DFT results

Within r2SCAN, HfMnPt2 in I4/mmm is found to have a near-Fermi-level density of states (DOS, window half-width ≈ 0.2 eV) of 0.471 states/eV per atom, a Fermi-surface average of v_F of 4.994 10⁵ m/s, a spin polarization near the Fermi level of -31.79 % and a maximum spin magnetic moment on a single atom of 4.074 μ_B.